With SevenNet-l3i5 (machine-learned potential), we obtain for Mg4TaNbN6 in C2 a volume of 11 Å³/atom.
Calculations on ZrTa2C3 in Immm with WC yield a volume of 12 Å³/atom.
Calculations on Hf₄Ge₄Se₃S in I4mm, No. 107 with DFT (PBEsol) yield a volume of 18 Å³/atom.
With vdW-DF, we obtain for Rb₃VO₄ in P4̄3m, No. 215 a volume of 24 Å³/atom.
Calculations on LiAgAl₂Se₄ in I4̄2m, No. 121 with BEEF-vdW yield a volume of 25 Å³/atom.
Calculations on ZrTiSi2O8 in I-4m2 with HSEsol yield a volume of 10 Å³/atom.
Calculations on SnMoO₄ in I4₁md, No. 109 with r2SCAN meta-GGA (remark: not the ground state) yield a volume of 12 Å³/atom.
Calculations on In3GaN2SbP in Cm with DFT (PBEsol) yield a volume of 21 Å³/atom.
Calculations on SnSiGe₂ in P3m1, No. 156 with r2SCAN meta-GGA yield a volume of 25 Å³/atom.
Calculations on Fr₂NbSeCl₅ in I4mm, No. 107 with r2SCAN meta-GGA yield a volume of 34 Å³/atom.
With r2SCAN meta-GGA, we obtain for Ti₆N in P3̄1m, No. 162 a volume of 15 Å³/atom.
Calculations on CuGeSiP3 in Cm with DFT (PBEsol) yield a volume of 18 Å³/atom.
Calculations on InSb₃STe₂Se₃ in Cm, No. 8 with r²SCAN+D3(BJ) yield a volume of 28 Å³/atom.
With MACE-MPA-0 (machine-learned potential), we obtain for ZrNi₂Cu in I4/mmm, No. 139 a volume of 14 Å³/atom.
With SevenNet-0 (machine-learned potential), we obtain for Lu₃GaN in Pm3̄m, No. 221 a volume of 20 Å³/atom.
With r2SCAN meta-GGA, we obtain for Ti₄CN₃ in P3̄m1, No. 164 a volume of 10 Å³/atom.
With r2SCAN meta-GGA, we obtain for B₂PAs in Pmc2₁, No. 26 a volume of 13 Å³/atom.
With DFT (PBEsol), we obtain for PdNi₅ in Cmmm, No. 65 a volume of 11 Å³/atom.
Calculations on monoclinic AlNbO₄ (biaxially strained by -1% in the (001) plane) with DFT-LDA yield a volume of 11 Å³/atom.
With r2SCAN meta-GGA, we obtain for LiLaAg2P2 in P-3m1 a volume of 19 Å³/atom.
Calculations on GaSb in R3̄m, No. 166 (+2% strain applied along the [0001] axis) with AM05 yield a volume of 29 Å³/atom.
Calculations on BaPd₂Al₃ in P6/mmm, No. 191 with PET-OMAD-S (machine-learned potential) yield a volume of 20 Å³/atom.
With PET-MAD-S 1.6 (machine-learned potential), we obtain for MgCdZnO₃ in P3m1, No. 156 (at a pressure of 15 GPa) a volume of 12 Å³/atom.
With DFT-LDA, we obtain for CsI₂ in C2/m, No. 12 a volume of 48 Å³/atom.